[HSE06 (relaxed in HSE06)] interstitial hydrogen in low-density amorphous InGaZnO₄ (4.75 g/cm³) (remark: a learned potential made the glass; not checked against measurements; in r2SCAN it would probably ionise first at some sites; a larger cell would probably lower r2SCAN's barrier at some sites): standard deviation over sites of the lowest single-hop barrier (charge -1, from H on metal to a hydroxyl) = 0.43 eV